First-principles data

In3Ga2P3As2 [Imm2], (010) surface, 4.0 Å film by LDA → surface energy 0.65 J/m²
ThRhSi₃ [#107], (100) surface, 4.2 Å thick layer by PBEsol → surface energy 1.51 J/m²
AgAl [#187], (11-20) surface, 10.2 Å thick layer by MS2 (remark: doubtful: it includes the strain energy of another functional's geometry) → surface energy 1.13 J/m²
PdNi₂ [#164], (11-20) surface, 3.9 Å thick layer by SevenNet-l3i5 (machine-learned potential) → surface energy 1.96 J/m²
FeAs₄ [#15], (001) surface, 14.8 Å thick layer by PBE (remark: doubtful: it includes the strain energy of another functional's geometry) → surface energy 0.53 J/m²
AgCuZn₃ [#156], (11-20) surface, 8.5 Å thick layer by PBE → surface energy 0.81 J/m²
ScNbSiGe [Pmc21], (010) surface, 10.4 Å film by MACE-MPA-0 (machine-learned potential) → surface energy 1.80 J/m²
TiVS₂ [#26], (010) surface, 11.6 Å thick layer by LDA (remark: doubtful: it includes the strain energy of another functional's geometry) → surface energy 2.13 J/m²
theta-Al₂O₃, (100) surface, 11.6 Å thick layer by rev-vdW-DF2 (remark: doubtful: it includes the strain energy of another functional's geometry) → surface energy 0.90 J/m² [experiment: Al2O3 (phase not stated): mean surface energy 0.905 J/m² (polycrystal)]
C54 TiSi₂ [#70], (001) surface, 4.2 Å thick layer by PBEsol (remark: doubtful: it includes the strain energy of another functional's geometry) → surface energy 2.08 J/m²
Ge4Si3C [P3m1], (11-20) surface, 7.6 Å film by PET-OMAD-S (machine-learned potential) → surface energy 0.91 J/m²
W₄Mo [#12], (100) surface, 6.4 Å thick layer by PBEsol → surface energy 3.96 J/m²
chalcopyrite LiInTe2 [I-42d], (110) surface, 6.9 Å film by PBEsol (remark: doubtful: it includes the strain energy of another functional's geometry) → surface energy 0.34 J/m²
NdCo₂Ge₂ [#139], (101) surface, 7.3 Å thick layer by PBEsol (remark: not the ground state) → surface energy 1.74 J/m²
AgCoAl [#107], (100) surface, 7.2 Å thick layer by PBEsol → surface energy 2.12 J/m²
defect stannite ZnIn₂Se₄ [#121], (101) surface, 15.7 Å thick layer by MACE-MPA-0 (machine-learned potential) → surface energy 0.38 J/m²
AgCuPdSn [#31], (100) surface, 9.0 Å thick layer by MS2 (remark: doubtful: it includes the strain energy of another functional's geometry) → surface energy 1.08 J/m²
TiSi [#65], (010) surface, 8.4 Å thick layer by PBE → surface energy 1.16 J/m²
CrFeSb₂ [#164], (10-10) surface, 13.6 Å thick layer by PBEsol → surface energy 1.35 J/m²
orthorhombic CaZrO₃ [#62], (100) surface, 11.6 Å thick layer by LDA (remark: doubtful: it includes the strain energy of another functional's geometry) → surface energy 1.54 J/m²
Ag₂CuSb [#31], (010) surface, 10.3 Å thick layer by r²SCAN (remark: doubtful: it includes the strain energy of another functional's geometry) → surface energy 0.36 J/m²
TiVO₄ [#31], (100) surface, 7.4 Å thick layer by MACE-MPA-0 (machine-learned potential) → surface energy 0.43 J/m²
β-Sn₃N₄, (0001) surface, 3.5 Å thick layer by PET-OMAD-S+D3(BJ) (machine-learned potential) → surface energy 1.14 J/m²
Cr₃B₄ [#71], (100) surface, 5.8 Å thick layer by PBE (remark: doubtful) → surface energy 3.59 J/m²
monoclinic KO3Cl [P21/m], (010) surface, 11.2 Å film by r2SCAN+D3(BJ) (remark: doubtful: it includes the strain energy of another functional's geometry) → surface energy 0.31 J/m²
NaAgO₂ [#12], (100) surface, 8.4 Å thick layer by PBEsol+D3(BJ) (remark: doubtful: it includes the strain energy of another functional's geometry) → surface energy 0.67 J/m²
LiZrTa [P63/mmc], (10-10) surface, 12.4 Å film by PBE → surface energy 1.31 J/m²
MgCuO2 [Pmn21], (100) surface, 8.3 Å film by SevenNet-0 (machine-learned potential) → surface energy 0.92 J/m²
In₂GaN₃ [#156], (11-20) surface, 6.8 Å thick layer by PBE (remark: doubtful: it includes the strain energy of another functional's geometry) → surface energy 1.31 J/m²
LaSi [Cmcm], (100) surface, 11.5 Å film by SevenNet-l3i5 (machine-learned potential) → surface energy 1.01 J/m²
IrCoSi₂ [#4], (100) surface, 4.6 Å thick layer by PBEsol → surface energy 1.79 J/m²
rock-salt YSb [#225], (001) surface, 9.2 Å thick layer by PBE (remark: doubtful: it includes the strain energy of another functional's geometry) → surface energy 0.52 J/m²